DFT results

With r²SCAN, we obtain for Ca2CuRuO6 in P21/c an average second-order on-site IFC of Ca atoms of 128 N/m, an average second-order on-site IFC of Cu atoms of 209 N/m, an average second-order on-site IFC of Ru atoms of 447 N/m and an average second-order on-site IFC of O atoms of 169 N/m.
Calculations on WRu3 in P63/mmc with r²SCAN yield an average second-order on-site IFC of W atoms of 168 N/m and an average second-order on-site IFC of Ru atoms of 218 N/m.
With r²SCAN+rVV10, we obtain for 1T-platinum(IV) sulfide an average second-order on-site IFC of Pt atoms of 348 N/m and an average second-order on-site IFC of S atoms of 183 N/m.
Calculations on Hf2Ge in I4/mcm with r²SCAN yield an average second-order on-site IFC of Hf atoms of 171 N/m and an average second-order on-site IFC of Ge atoms of 175 N/m.
With r²SCAN, we obtain for CaRhO3 in Cmcm an average second-order on-site IFC of Ca atoms of 127 N/m, an average second-order on-site IFC of Rh atoms of 486 N/m and an average second-order on-site IFC of O atoms of 192 N/m.
Calculations on Cu2ZnSnSe3S in P1 with r²SCAN yield an average second-order on-site IFC of Cu atoms of 61 N/m, an average second-order on-site IFC of Zn atoms of 95 N/m, an average second-order on-site IFC of Sn atoms of 179 N/m, an average second-order on-site IFC of Se atoms of 131 N/m and an average second-order on-site IFC of S atoms of 141 N/m.
Calculations on KLiTe in P4/nmm with r²SCAN+rVV10 yield an average second-order on-site IFC of K atoms of 29 N/m, an average second-order on-site IFC of Li atoms of 34 N/m and an average second-order on-site IFC of Te atoms of 57 N/m.
Calculations on strontium sulfate (SrSO4) in P6422 with r²SCAN yield an average second-order on-site IFC of Sr atoms of 116 N/m, an average second-order on-site IFC of S atoms of 1257 N/m and an average second-order on-site IFC of O atoms of 361 N/m.
Calculations on Ba2Zn(BO3)2 in R-3m with r²SCAN yield an average second-order on-site IFC of Ba atoms of 122 N/m, an average second-order on-site IFC of Zn atoms of 109 N/m, an average second-order on-site IFC of B atoms of 582 N/m and an average second-order on-site IFC of O atoms of 276 N/m.
With r²SCAN, we obtain for FeCo6Ga5 in Cmmm an average second-order on-site IFC of Fe atoms of 170 N/m, an average second-order on-site IFC of Co atoms of 153 N/m and an average second-order on-site IFC of Ga atoms of 162 N/m.
Calculations on MnSbSe4 in C2/m with r²SCAN+rVV10 yield an average second-order on-site IFC of Mn atoms of 160 N/m, an average second-order on-site IFC of Sb atoms of 139 N/m and an average second-order on-site IFC of Se atoms of 94 N/m.
With r²SCAN, we obtain for Sr2MgPtO6 in R-3 an average second-order on-site IFC of Sr atoms of 84 N/m, an average second-order on-site IFC of Mg atoms of 159 N/m, an average second-order on-site IFC of Pt atoms of 790 N/m and an average second-order on-site IFC of O atoms of 182 N/m.